First-principles data

Crystal & Space group & Method & Result \\
\hline
monoclinic Rb2Cu3InF12 & #12 & r2SCAN & Bader volume averaged over Rb sites 29.5 Å³; Bader volume averaged over Cu sites 8.0 Å³; Bader volume averaged over In sites 11.4 Å³; Bader volume averaged over F sites 14.9 Å³ \\
orthorhombic La3Co3In & #63 & r2SCAN & magnetic moment per atom 0.00 Bohr magnetons per atom \\